Calculations on ScSbGe2Te2 [P4mm] (under biaxial strain of -1% in the (001) plane) with DFT (PBEsol) yield a strain energy per atom of 1.843 meV atom⁻¹ and a ⟨σ∥⟩ (tension positive) of -1.236 GPa. With PET-MAD-S 1.6 (machine-learned potential), we obtain for HfTeF2 [P4/mmm] (under biaxial strain of -2% in the (001) plane) a strain energy per atom of 14.71 meV atom⁻¹ and a ⟨σ∥⟩ (tension positive) of -5.158 GPa.